Within ωB97M-V/SMD//B3LYP-D4 with no outer waters, [Si(C₄H₃O₅)(OH)₃]²⁻ dissolved in water (tetrahedral, singlet, ligand bound by 1 alcohol O; ligand, in any protonation state: L-malate) is found to have a Wiberg bond order from Si to the ligand's alcohol O of 0.72, a lowest Si–hydroxide bond order (Wiberg) of 0.72 and a largest Wiberg index between silicon and any coordinated OH⁻ of 0.76.